crystal	symmetry	method	plasma frequency along a [eV]	plasma frequency along b [eV]	plasma frequency along c [eV]	highest plasma frequency of any direction [eV]
Ga2InAu2	P-3m1	r²SCAN+rVV10	8.13	8.13	7.27	8.13
Cs2BiHgI6	P21/c	r²SCAN+rVV10	2.38	2.41	1.99	2.41
ordered RhIn0.75Ga0.25	P4/mmm	r²SCAN+rVV10	4.80	4.80	5.34	5.34
BaPb2Bi2	I4/mmm	r²SCAN+rVV10	3.56	3.56	5.01	5.01
B2 CdCa	Pm-3m	r²SCAN+rVV10	6.63	6.63	6.63	6.63
CoTa2Si2	C2/m	r²SCAN+rVV10	1.88	1.86	2.26	2.30
HgRb2AsBr6	Fm-3m	r²SCAN+rVV10	2.80	2.80	2.80	2.80
Bi2Ge3Te6	R3m	r²SCAN+rVV10	0.86	0.86	0.72	0.86